Simulation summary

When the reaction [C2F3O2]* + MoCl5 → Cl* + [C2F3O2]MoCl4 at a full inhibitor layer of CF3COOH (bound by CF3COOH + OH* → C2O2F3* + H2O; 3.4 per nm²) on OH-terminated amorphous SiO2 (4.1 OH nm⁻²) (in-plane cell area 1.45 nm², pressure of the gas 10 Pa) is calculated with transition-state theory on r2SCAN+rVV10 (remark: not checked against measurements; one patch of a glass that a learned potential made; the slab has a lower form; with estimated vibrations), the log10(r_net / s⁻¹) per site at 250 °C, competing reactions neglected is -12.7, the log10(r_net / s⁻¹) per site at 400 °C, competing reactions neglected is -10.0 and the log10(r_net / s⁻¹) per site at 550 °C, competing reactions neglected is -8.2.